{"formula": "Zn8SeTe7", "sg": "Pmm2", "xc": "LDA", "remark": "doubtful", "k (589 nm)": 0.332, "k (193 nm)": 2.465}
{"formula": "V3PbC", "sg": "Cmcm", "case": "at 4 GPa", "xc": "PET-OMat-S (machine-learned potential)", "volume per atom [Å3/atom]": 14.1}
{"formula": "PbSnSe3", "sg": "P4/mbm", "xc": "vdW-DF3-opt2", "density of electronic states g(E) within roughly 0.2 eV on either side of the Fermi level [states/eV per atom]": 0.393}
{"formula": "Au₄B", "sg": "R-3m", "case": "biaxially strained by -1.6% in the (0001) plane", "xc": "LDA", "density of electronic states g(E) within roughly 0.2 eV on either side of the Fermi level [states/eV per atom]": 0.348}
{"formula": "Ti₂Mo₂AgCu₃", "sg": "P4mm", "xc": "PET-OMat-S (machine-learned potential)", "remark": "without LO-TO splitting", "maximum zone-center phonon frequency (no LO-TO splitting) [cm-1]": 246}
{"formula": "FeIr₄In₃", "sg": "P4/mmm", "case": "(001) plane strained biaxially by +2.4%, remaining dimensions unchanged", "xc": "GAM", "remark": "doubtful: it relaxed to a cell whose proportions differ from the given one's by over 8%", "theoretical bandgap energy [eV]": 0.00}
{"formula": "Sr2Pb4O4BrCl3", "sg": "P1", "case": "-3% biaxial strain in the (001) plane", "xc": "rev-vdW-DF2", "volume per atom [Å3/atom]": 23.7}
{"formula": "PtLi7", "sg": "Fm-3m", "xc": "r2SCAN", "mass density [g cm⁻³]": 3.270, "average distance from each atom to its closest neighbor [Å]": 2.797, "unit-cell parameter a [Å]": 7.910, "average Li-site bond length (12 nearest neighbors) [Å]": 2.797}
{"formula": "Mn₂Co₃", "sg": "R-3m", "xc": "r2SCAN", "mass density [g cm⁻³]": 7.963, "average distance from each atom to its closest neighbor [Å]": 2.428, "unit-cell parameter a [Å]": 4.064, "lattice constant c [Å]": 12.54, "average Mn-site bond length (8 nearest neighbors) [Å]": 2.533}
{"formula": "octafluoronaphthalene (C₁₀F₈)", "case": "under an applied pressure of 1 GPa", "xc": "DSH", "theoretical lowest direct bandgap [eV]": 5.802}
{"formula": "CaAuF5", "sg": "P-1", "xc": "HSE06", "remark": "without LO-TO splitting", "maximum zone-center phonon frequency (no LO-TO splitting) [cm-1]": 626}
{"formula": "MgZn₄S₃Se₂", "sg": "R3m", "xc": "PBEsol", "remark": "without LO-TO splitting", "maximum zone-center phonon frequency (no LO-TO splitting) [cm-1]": 378}
{"formula": "Hf₅MnCo₄", "sg": "P4/mmm", "xc": "HSE06", "magnetization M [μ_B/atom]": 0.33}
{"formula": "NdRh3B", "sg": "Pm-3m", "xc": "PBEsol", "largest atomic spin magnetic moment [μB]": 2.767}
{"formula": "BeZn₂Se₂Te", "sg": "P3m1", "case": "biaxially strained by +1.5% in the (10-10) plane", "xc": "HSE06", "lattice constant c [Å]": 19.99, "mass density [g cm⁻³]": 5.044, "average distance from each atom to its closest neighbor [Å]": 2.401, "minimum first-shell distance around Te [Å]": 2.454, "maximum distance from Te to its first-shell neighbors [Å]": 2.667, "out-of-plane strain normal to (10-10) [%]": -1.038}
{"formula": "BiSb₃Se₃", "sg": "R-3m", "xc": "rVV10", "density of electronic states g(E) within roughly 0.4 eV on either side of the Fermi level [states/eV per atom]": 0.121}